Task: estimate the r2SCAN+rVV10//rev-vdW-DF2 result for H loss from adsorbed AlH(CH3)2 to give Al(CH3)2* and H* on Al/Ir-terminated IrAl(110) with 3.9 atoms/nm² of predeposited Al (lateral cell area: 1.02 nm²) (remark: the same calculation in rev-vdW-DF2 missed its lab check on clean surfaces' barriers; no saddle was found on the path).
Answer: peak energy of the proposed pathway relative to the adsorbed products at infinite separation 1.38 eV and top of the proposed energy profile, with the gas-phase reactant as the zero of energy -1.68 eV

Q: What does optB88-vdW//rev-vdW-DF2 give for the elementary step Si3H8* → SiH3SiH2* + SiH3* on CoSi(100) (Co/Si termination) precovered with 8.5 Cl per nm² (lateral cell area: 1.17 nm²) (remark: the same calculation in rev-vdW-DF2 missed its lab check on clean surfaces' barriers; the surface itself rearranges; the layer rearranges into a higher form than its reference, and a lower one may exist; no saddle, and the path may rise further)?
A: The peak energy of the proposed pathway relative to the adsorbed products at infinite separation is 1.10 eV.